[r2SCAN+rVV10] CsAg5Te3 (P42/mnm): me* (∥ ab) = 0.23 m₀, electron m* (∥ c) = 0.59 m₀
[r2SCAN+rVV10] GaSmSb2 (C2221): L* value = 76, CIELAB red-green coordinate a* = 0.00, b* coordinate in CIELAB colour space = -1, chroma C* = 1
[r2SCAN+rVV10] CeNa2Br6 (P-31c): volume = 31.7 Å³/atom
[r2SCAN+rVV10] La3SbS5Cl2 (Cc): volume = 25.3 Å³/atom
[r2SCAN meta-GGA] Nb6VAu (Cmmm): average Bader volume of Nb = 17.0 Å3, average Bader volume of V = 13.5 Å3, average Bader volume of Au = 22.9 Å3
[r2SCAN meta-GGA] IrYP (P63/mmc): free-carrier plasma frequency = 5.60 eV, root-mean-square Fermi velocity = 6.40 ×10⁵ m/s, ρλ = 10.7 ×10⁻¹⁶ Ω m², ħω_p,min = 3.16 eV, maximum plasma frequency = 6.48 eV, best-axis ρλ = 8.22 ×10⁻¹⁶ Ω m²
[r2SCAN+rVV10 shifted to the HSE06 gap] C20H28N6O6S2 (P-1): lowest photon energy with direct absorption coefficient α_dir ≥ 1 μm⁻¹ = 3.82 eV, computed absorption onset relative to the band gap = 0.01 eV, lowest photon energy with direct absorption coefficient α_dir ≥ 10 μm⁻¹ = 4.23 eV, coefficient of direct absorption for 589 nm light = 0.00 per μm, ideal solar cell efficiency for a 0.5 μm thick absorber with direct absorption only = 0.2 %
[r2SCAN meta-GGA] Ir5TaTi6 (Immm): absorption cross section per unit volume of a small sphere in water from 400 to 700 nm = 11 μm²/μm³, absorption cross section per unit volume of a small sphere in water from 700 to 1350 nm = 3.2 μm²/μm³
[r2SCAN meta-GGA] PtPd4Nb2 (C2/m): ΔEf = -0.47 eV per atom
[r2SCAN+rVV10] Rb3KBr4 (Cmmm): average Rb Bader charge = 0.83 e, average K Bader charge = 0.85 e, average Br Bader charge = -0.84 e
[r2SCAN meta-GGA] Bi5O2S5 (C2/m): Re(ε) at 633 nm = 15, imaginary part of the dielectric constant at a wavelength of 633 nm = 5.9
[r2SCAN meta-GGA] V4Zr9S (Cmcm): N_4d(EF) of Zr in states/(eV·Zr atom) = 0.91, N_3d(EF) of V in states/(eV·V atom) = 1.02, N_3p(EF) of S in states/(eV·S atom) = 0.11
[r2SCAN shifted to the HSE06 gap] Ba2PaVO6 (Fm-3m): RI (long-wavelength limit) = 2.07, electronic part of the relative permittivity (εel) = 4.29, real refractive index (589 nm) = 2.12, lowest photon energy with direct absorption coefficient α_dir ≥ 1 μm⁻¹ = 3.57 eV, computed absorption onset relative to the band gap = 0.96 eV, lowest photon energy with direct absorption coefficient α_dir ≥ 10 μm⁻¹ = 4.24 eV
[GW (G0W0@r2SCAN)] ZnLu2O4 (C2/m): computed VBM–CBM gap = 4.98 eV
[r2SCAN meta-GGA] Ir2FeGa (I4/mmm): free-carrier plasma frequency = 4.69 eV, root-mean-square Fermi velocity = 5.19 ×10⁵ m/s, ρλ = 16.6 ×10⁻¹⁶ Ω m², ħω_p,min = 4.38 eV, maximum plasma frequency = 5.26 eV, best-axis ρλ = 13.0 ×10⁻¹⁶ Ω m²
[r2SCAN+rVV10] C3H2N6O2 (P212121): occupation n_2p per N atom = 2.9, nitrogen 2p band centre (filled states only, valence band top at zero) = -3.32 eV
[r2SCAN meta-GGA] BaIrF6 (R-3): stiffness matrix element C15 = -1.0 GPa
[r2SCAN meta-GGA] MgBa (Pm-3m): volume = 42.0 Å³/atom
[r2SCAN meta-GGA] ordered LaIn0.8Ga0.2 (P4/mmm): ΔEf = -0.63 eV per atom
[r2SCAN meta-GGA] Ga2GeO5 (Pnnm): stiffness matrix element C11 = 168 GPa, stiffness matrix element C12 = 83.9 GPa, stiffness matrix element C13 = 96.3 GPa, stiffness matrix element C22 = 211 GPa, stiffness matrix element C23 = 98.4 GPa, stiffness matrix element C33 = 289 GPa
[r2SCAN meta-GGA] MgZnGe (Pnma): Re(ε) at 633 nm = 27, imaginary part of the dielectric constant at a wavelength of 633 nm = 31
[r2SCAN meta-GGA] SnPd2Mg8 (C2/m): Re(ε) at 633 nm = -22, imaginary part of the dielectric constant at a wavelength of 633 nm = 20
[r2SCAN+rVV10] Cs3AsTe3 (C2/m): electric field gradient Vzz at As = -10.5 ×10²¹ V/m², quadrupole asymmetry parameter for arsenic = 0.03, absolute value of eQV_zz/h at the arsenic nucleus = 79.2 MHz, position of the highest-frequency peak in the arsenic NQR spectrum = 39.6 MHz
[r2SCAN meta-GGA] YTlP2S6 (P21): average Bader volume of Tl = 30.8 Å3, average Bader volume of Y = 14.8 Å3, average Bader volume of P = 10.7 Å3, average Bader volume of S = 28.8 Å3
[r2SCAN meta-GGA] Fe4ScAs12 (Im-3): electric field gradient Vzz at Sc = 0.00 ×10²¹ V/m², electric field gradient Vzz at Fe = 5.71 ×10²¹ V/m², quadrupole asymmetry parameter for iron = 0.00, electric field gradient Vzz at As = -15.3 ×10²¹ V/m², quadrupole asymmetry parameter for arsenic = 0.47, absolute value of eQV_zz/h at the arsenic nucleus = 115 MHz
[r2SCAN with spin–orbit coupling] Al3Fe4Ti (P4/mmm): magnetocrystalline anisotropy constant = 0.96 MJ/m³, magnetocrystalline anisotropy energy = 0.30 meV per magnetic atom
[HSE06 hybrid DFT] Cr2(PO4)I (P21/c): computed minimum direct band gap = 3.15 eV, computed band gap with SOC = 3.09 eV
[r2SCAN+rVV10] C8H16N2O3 (P-1): band gap pressure coefficient = -11.9 meV/GPa, computed bandgap volume deformation potential αV = 0.18 eV, computed dE_g^dir/d ln V = 0.74 eV, modulus of hydrostatic compression = 14.9 GPa
[r2SCAN meta-GGA] PtFe2Sc6 (Immm): volume = 19.5 Å³/atom
[HSE06 hybrid DFT] RhZnSr2O6 (R-3): computed minimum direct band gap = 1.17 eV
[r2SCAN+U+rVV10 shifted to the HSE06 gap] NiPt(NH3)4(C2O4)2·4H2O (I222): lowest photon energy with direct absorption coefficient α_dir ≥ 1 μm⁻¹ = 4.92 eV, computed absorption onset relative to the band gap = 0.30 eV, lowest photon energy with direct absorption coefficient α_dir ≥ 10 μm⁻¹ = 5.79 eV, coefficient of direct absorption for 589 nm light = 0.00 per μm, ideal solar cell efficiency for a 0.5 μm thick absorber with direct absorption only = 0.0 %
[r2SCAN+rVV10] Sc2YSb (Cmcm): distance between nearest scandium atoms = 3.08 Å, first-neighbor distance r(Sc–Sb) = 3.09 Å, first-neighbor distance r(Y–Sb) = 3.14 Å